According to r²SCAN, cleavage on the (0001) plane of MoC in P-6m2 (WC-type structure, cut between atomic planes 1.41 Å apart, with Mo outermost on one side and C on the other) has a density of broken bonds of 40.9 per nm² and a longitudinal elastic stiffness along the plane's normal of 900 GPa.

At the r²SCAN level, cleavage fracture on (211) planes in Rh in #225 (split where the atomic layer spacing is 0.78 Å) shows a density of broken bonds of 56.5 per nm² and a longitudinal elastic stiffness along the plane's normal of 521 GPa.

At the r²SCAN level, cleavage on the (001) plane of TiGe2 in Fddd (C54 structure, axes b < a < c, cut between atomic planes 2.19 Å apart, with Ti and Ge outermost on both sides) shows a density of broken bonds of 27.6 per nm².

At the r²SCAN level, cleavage fracture on (0001) planes in Si2V in #180 (C40 structure, cleaved between layers 2.11 Å apart, both surfaces terminated by V and Si) shows a density of broken bonds of 33.7 per nm² and a longitudinal elastic stiffness along the plane's normal of 468 GPa.